Q: What does HSE06 give for the (100) face of zinc selenide (ZnSe) in Pmmn, orthorhombic (8.0 Å thick)?
A: The ionisation energy is 6.48 eV.
Experiment gives ZnSe (F-43m) an ionisation energy of 6.82 eV (vacuum-cleaved surface).